Calculated properties

Cd1 F6 Zr1 (space group Fm-3m) by r2SCAN+U → formation enthalpy -3.45 eV atom⁻¹
Ta3WC2As2 (space group P3m1) by r2SCAN → magnetization M 0.00 Bohr magnetons per atom
O1 Sn1 (space group P2_1/c) by rev-vdW-DF2 → magnetization M 0.00 Bohr magnetons per atom
MoTcN10Cl4 (space group Cm) by r2SCAN+rVV10 → magnetization M 0.01 Bohr magnetons per atom